First-principles data

| Formula | Space group | System | Method | Theoretical energy gap [eV] |
|---|---|---|---|---|
| LaRh2NiGa4 | R-3m | (10-10) surface plane, 6.0 Å thick film | r²SCAN+rVV10 | 0.0 |
| AuSnAs | P3m1 | - | DFT (r2SCAN) | 0.0 |
| TaCu | - | (101)-oriented film, approx. thickness: 10 Å, orientation: {221} (parent cubic basis), substitution: Ag for outermost Cu | DFT-PBEsol | 0.0 |
| Ta6Nb | C2/m | (100) surface plane, 15.4 Å thick film | HSE03 | 0.0 |
| Bi2InS4Cl | C2/m | (010) surface plane, 9.7 Å thick film | mBEEF | 1.8 |
| MgTiN2 | R-3m | (10-10) surface plane, 5.2 Å thick film | r²SCAN+D3(BJ) | 0.0 |
| ScGaAlInN4 | Pm | - | evGW@r²SCAN | 3.3 |
| MgHfNi | P-62m | - | hybrid DFT (HSE06) | 0.0 |
| LiGaSi2O6 clinopyroxene | C2/c | (001) surface plane, 5.0 Å thick film | HISS | 4.6 |
| PbSn2ZnS4 | P1 | - | hybrid DFT (HSE06) | 1.3 |
| In2AlAs2Sb | I-4m2 | (100) surface plane, 6.5 Å thick film | HISS+SOC | 0.7 |
| CaZr5N6 | C2/m | - | HISS | 0.0 |
| Au2AgZn | P4/mmm | - | hybrid DFT (HSE06) | 0.0 |
| Ru2CoNiAl4 | I4/mmm | (100) surface, 8.3 Å film | HISS | 0.0 |
| Zn4SbPN6 | Cm | - | B3LYP | 2.9 |
| NbMn2 | P63/mmc | - | DFT (LDA) | 0.0 |